{"formula": "bare Ru(0001) vs. a-HfO₂ (6.7 OH/nm²)", "case": "initial uptake of (cyclopentadienyl)tris(dimethylamido)hafnium after the inhibitor C6H6 (100 Pa; a full layer wherever it stays), precursor at 10 Pa", "xc": "transition-state theory on rev-vdW-DF2//r2SCAN+rVV10 (no better than guessing on published processes)", "remark": "this method missed its lab check on sticking probabilities; first steps on ideal surfaces, not a film's selectivity; one patch of a glass that a learned potential made; this approach missed its lab check on selectivity; uptake on Ru(0001) is rough", "log10 of the uptake rate ratio of Ru(0001) to HfO₂ at 150 °C": -22.1}